Within r2SCAN, Cu4In [Imma] is found to have a ΔH_f of 0.02 eV/atom. Within r2SCAN+rVV10, As4Ba3Bi [Immm, orthorhombic] is found to have a ΔH_f of -1.01 eV/atom. Within r2SCAN+rVV10, PtSe2 [R-3m] is found to have a ΔH_f of -0.43 eV/atom. Within r2SCAN+U, olivine-type CoLiO4P is found to have a ΔH_f of -2.28 eV/atom. Ba8HfSn7O24 [I4/mmm] was studied in r2SCAN, where its ΔH_f equals -2.62 eV/atom. Within r2SCAN+U, Ba2Cr2Ti4O13 [C2/m] is found to have a ΔH_f of -3.15 eV/atom. As2Mg2O7 [C2, monoclinic] was studied in r2SCAN, where its ΔH_f equals -2.05 eV/atom. Th2CN [R-3m] was studied in r2SCAN, where its ΔH_f equals -1.10 eV/atom. K4Nb2O7 [C2/m, monoclinic] was studied in r2SCAN0, where its ΔH_f equals -2.49 eV/atom. Ag5CdCe2Te6 [P1, triclinic] was studied in r2SCAN+rVV10, where its ΔH_f equals -0.63 eV/atom. RhZn16Sn15As24N8 [P1] was studied in r2SCAN, where its ΔH_f equals -0.11 eV/atom. Au2Na3Sn [Fmm2, orthorhombic] was studied in r2SCAN, where its ΔH_f equals -0.34 eV/atom.